DFT results

DFT-r2SCAN predicts that monoclinic Sr4SbAsBr2 [P21/m] has an atomic volume of 35.3 Å3/atom.

DFT-HSE06 gives HfVAg [P4/nmm] an atomic volume of 17.4 Å3/atom.

DFT-HSE06 gives monoclinic Mo2Ru7Co3 [Pm] a calculated Eg of 0.00 eV.

DFT-r2SCAN gives Y2Ni2CGe2 [C2/m] (at 8 GPa) a density of states within about 0.2 eV of the Fermi energy of 0.615 states/eV per atom.